(131) In1 Sn2 Y1 surface (space group Cmmm)
functional: r2SCAN
surface energy: 0.7 J/m²

Ag6 Sn1 Zn1 (space group Amm2)
functional: r2SCAN
net magnetic moment μ: 0.0 μB per atom

Ba4 In2 O7 (space group P21/c)
functional: HSE06
calculated VBM–CBM gap: 3.7 eV

CdTeSe2 (space group P21), no spin
functional: HSE06+D3
calculated VBM–CBM gap: 1.2 eV

Ga2 Mg4 Pr1 (space group Cmmm)
functional: r2SCAN
remark: 4f moments left out
net magnetic moment μ: 0.0 μB per atom

Sb1 Sc1 Se3 (space group R3m)
functional: HSE06
calculated VBM–CBM gap: 1.2 eV

Au2 In1 Te3 (space group Cc)
functional: r2SCAN
width of the energy window where the principal components of Re ε differ in sign: 0.00 eV
chroma in the L*a*b* color space: 4.4
lightness L*: 61
a*: 3
colour coordinate b*: 4
minimum principal-axis plasma energy ħω_p,min: 2.55 eV

(10-14) Na1 O3 Ta1 surface (space group R-3c)
functional: r2SCAN
surface energy: 1.2 J/m²

Cd1 Ga10 O16 (space group R3m), temperature: 300, grain: 20, mass of: Cd, mass: 24.3
functional: Boltzmann equation in r2SCAN, with Cd's mass set to 24.3
share of κ_lat due to interband phonon tunnelling at 300 K (r2SCAN, Boltzmann equation, mass substitution on one element): 10.38 %
Γ_4ph/Γ_total of heat-carrying phonons at 300 K (r2SCAN, BTE, mass of one element changed): 6.4 %
phonon MFP at 50% κL accumulation at 300 K from the r2SCAN BTE with the atomic mass of one element modified: 69.3 nm
κL along a at 300 K (BTE, r2SCAN, one element's mass modified): 7.37 W m-1 K-1
b-direction κph at 300 K from the Peierls–Boltzmann equation at the r²SCAN level, with one element assigned a different atomic mass: 7.37 W m-1 K-1
lattice thermal conductivity along the c axis at 300 K (BTE, r2SCAN, one element's mass modified): 9.02 W m-1 K-1

Y3InO6 (space group R-3)
functional: r2SCAN0
remark: without LO-TO splitting
highest phonon wavenumber at q = 0 (without LO–TO splitting): 639 cm⁻¹

(2-1-12) Ge1 La1 O6 Sb1 surface (space group P312)
functional: r2SCAN
surface energy: 1.1 J/m²

Cl6 Zn1 Zr1 (space group P-31c)
functional: HSE06
calculated VBM–CBM gap: 4.6 eV

Hg1 O5 Ti2 (space group Cmcm)
functional: HSE06
calculated VBM–CBM gap: 4.0 eV

R-phase BiFeO3
functional: r2SCAN+U
mass per unit volume: 8.29 g/cm3
experiment: density = 8.37 g/cm³

(12-2) Fe4 Ga1 Mn1 surface (space group P-1)
functional: r2SCAN
surface energy: 2.0 J/m²

MgAl2Ge2O8 (space group P-1)
functional: r2SCAN+rVV10
calculated VBM–CBM gap: 4.4 eV

Ir1 La1 (space group P63/mmc)
functional: r2SCAN, for the best-conducting or the mean polarisation
remark: above a zero of ε1 at 0.43 eV that is too damped to count
lowest plasmon energy (best-conducting or mean polarization): 9.88 eV

ZnHPO4·H2O (space group P1)
functional: BSE on r2SCAN
O K-edge linear dichroism: 2.42 Mb
energy of the first O K-edge peak below the conduction band minimum (BSE): -1.0 eV

Hg5Te4S (space group R3m)
functional: HSEsol
net magnetic moment μ: 0.0 μB per atom

AgHg2AlS4 (space group I-42m)
functional: r2SCAN
mass per unit volume: 5.87 g/cm3
energy above the lowest-energy combination of other phases: 23 meV per atom
energy of cohesion: 2.94 eV/atom

pseudowollastonite-type SrGeO3, gap: G0W0
functional: G0W0 from r2SCAN
calculated minimum direct G0W0 band gap without excitonic effects: 6.49 eV

Gd2Mo4O15 (space group P21/c), gap: own, wavelength: 589, thickness: 30
functional: r2SCAN+U
calculated blueshift of the optical absorption onset from the electronic band gap: 0.16 eV
calculated Kane parameter Ep for the transition across the lowest direct bandgap: 0.00 eV
refractive index at 589 nm: 2.17
birefringence (λ = 589 nm): 0.075

In1 La3 Te2 (space group C2/m), temperature: 300
functional: HSE06
4ph share of the total scattering rate of heat-carrying phonons at 300 K (HSE06 phonon BTE): 11.8 %
phonon mean free path at 50% cumulative lattice thermal conductivity at 300 K (BTE, HSE06): 36.4 nm

spinel MgMn2O4 (space group I41/amd)
functional: Meep, on r2SCAN with the gap of HSE06
extinction ratio of the wire-grid polariser at a wavelength of 193 nm: 32.4 dB
wire-grid transmission for the passed polarisation at 193 nm: 22 %

Sc2 Sn1 Te4 (space group C2/m), temperature: 300, grain: 50
functional: r2SCAN
largest eigenvalue of κ_lat (r2SCAN, phonon BTE, T = 300 K): 2.07 W m-1 K-1
isotropic average of the lattice thermal conductivity tensor at 300 K without isotopic disorder (phonon Boltzmann equation, r2SCAN meta-GGA): 1.56 W m-1 K-1
τ_4ph⁻¹/τ_tot⁻¹ for heat-carrying modes (r2SCAN-BTE, T = 300 K): 11.1 %
phonon mean free path at 50% cumulative lattice thermal conductivity at 300 K (BTE, r2SCAN): 19.4 nm
lattice thermal conductivity κa at 300 K from r2SCAN BTE calculations: 1.07 W m-1 K-1
b-axis lattice thermal conductivity at 300 K from the Boltzmann transport equation with r2SCAN: 2.07 W m-1 K-1

C14 Laves phase ScRe2
functional: r2SCAN
width of the energy window where the principal components of Re ε differ in sign: 0.00 eV
lightness L*: 83.2
minimum principal-axis plasma energy ħω_p,min: 4.00 eV
ratio of the second-largest to the largest principal plasma energy: 0.84
light transmittance τv of a layer of thickness 200 nm under daylight illumination: 0.00 %
Q_LSP (−ε′/ε″) at 555 nm: 0.25

orthorhombic FeSi2, temperature: 600, doping: 19
functional: scattering in proportion to the density of states in r2SCAN with spin-orbit coupling
n-type Seebeck coefficient S (10¹⁹ cm⁻³, 600 K, DOS-proportional scattering): -587 μV K⁻¹
Seebeck coefficient α at nh = 10¹⁹ cm⁻³ and T = 600 K with relaxation time τ ∝ 1/DOS: 258 μV K⁻¹

skippenite (Bi2TeSe2) (space group R-3m)
functional: r2SCAN+rVV10
lattice thermal conductivity κa at 300 K from r2SCAN BTE calculations: 2.17 W m-1 K-1
b-axis lattice thermal conductivity at 300 K from the Boltzmann transport equation with r2SCAN: 2.17 W m-1 K-1
κph ∥ c (300 K, BTE, r2SCAN): 0.79 W m-1 K-1
phonon mean free path at 50% cumulative lattice thermal conductivity at 300 K (BTE, r2SCAN): 23.0 nm
isotropic average of the lattice thermal conductivity tensor at 300 K without isotopic disorder (phonon Boltzmann equation, r2SCAN meta-GGA): 1.71 W m-1 K-1
τ_4ph⁻¹/τ_tot⁻¹ for heat-carrying modes (r2SCAN-BTE, T = 300 K): 7.3 %
experiment: thermal conductivity = 1.45 W/(m K) (n-type, conductivity 8.3e4 S/m)

Gd3As2Te (space group P-3m1)
functional: r2SCAN
remark: the magnetic order is undecided
net magnetic moment μ: 0.0 μB per atom

K1 Sn1 (space group I41/acd)
functional: strained cells' levels (r2SCAN, without spin-orbit coupling)
hole deformation potential Ξh: 0.6 eV

Mn5O8 (space group C2/m)
functional: HSE06, on the structure from r2SCAN
high-frequency dielectric constant ε∞: 6.09

Cu2CdSiTeS3 (space group Cm)
functional: r2SCAN+rVV10
E_form: -0.5 eV/atom